Simulation summary

manganese(III) phosphate (MnPO4) [C2/c], at 300 kelvin by r2SCAN+U → median group velocity of heat-carrying phonons along the direction of highest thermal conductivity 3.5 km s⁻¹, median heat-carrier lifetime in the most thermally conductive direction 7.9 ps
tungstenite (tungsten disulfide) [P63/mmc] by r2SCAN+rVV10 → closest W–S contact distance 2.41 Å
silver nitrate (AgNO3) [R3c], n-type conduction by r2SCAN + spin-orbit coupling → Seebeck coefficient at 600 K and a carrier concentration of 1e+18 cm⁻³ -671 uV/K, Seebeck coefficient at 600 K and a carrier concentration of 1e+19 cm⁻³ -473 uV/K, Seebeck coefficient at 600 K and a carrier concentration of 1e+20 cm⁻³ -278 uV/K, Seebeck coefficient at 600 K and a carrier concentration of 1e+21 cm⁻³ -107 uV/K
Er3Ag3Ga8 [Immm] by r²SCAN → ω_max 253 cm⁻¹, average phonon frequency 128 cm⁻¹, first-moment Debye temperature 246 K, max. phononic bandgap width 25 cm⁻¹, ZPE 23.8 meV atom⁻¹, constant-volume specific heat capacity at 298 K 0.243 J g⁻¹ K⁻¹
ordered Hg0.5Cd0.5O [C2/m] by r2SCAN + spin-orbit coupling (remark: The undoped crystal's own electrons and holes change the coefficient by 10 μV/K or more up to 10¹⁸ per cm³ at 900 K, and the second set's often at heavier doping and lower temperature too. Those values hang on the gap, and on giving electrons and holes the same relaxation time. r2SCAN usually makes a gap too narrow. HSE06 gives these bands a gap of 1.97 eV) → thermoelectric power of the undoped crystal along its lowest-resistivity direction at 600 K -460 uV/K, thermoelectric power of the undoped crystal along its lowest-resistivity direction at 900 K -293 uV/K, intrinsic thermopower along the second most conductive direction at 600 K -362 uV/K, intrinsic thermopower along the second most conductive direction at 900 K -237 uV/K, undoped Seebeck coefficient along the third-best conducting direction at 600 K -384 uV/K, undoped Seebeck coefficient along the third-best conducting direction at 900 K -224 uV/K
Sr2MnSn2O8 [C2/m], at 300 kelvin by r2SCAN+U → κL 9.8 W/(m·K), isotopically pure lattice thermal conductivity 9.9 W/(m·K), phonon thermal conductivity κph in grains of size 100 nm 5.2 W/(m·K), lattice thermal diffusivity 4.3 mm²/s, constant-volume heat capacity 2.29 MJ/(m³ K), heat-capacity-weighted anharmonic linewidth-to-frequency ratio in percent 1.3
CaZnGa3 [I-4m2] by r²SCAN → ωp 5.2 eV, r.m.s. band velocity at the Fermi level 0.99 ×10⁶ m/s, logarithmic average phonon frequency ω_log 13 meV, λ-weighted rms phonon frequency √⟨ω²⟩ 17 meV, λ⟨(ħω)²⟩ 90 meV², phonon energy at which the cumulative electron-phonon coupling λ(ω) reaches half its total 15 meV
Sr(OH)2·H2O [Pmc21] by r2SCAN+rVV10 → formation energy from the elements -1.68 eV/atom; vs experiment: formation enthalpy -302.3 kcal/mol for Sr(OH)2(H2O) (298 K)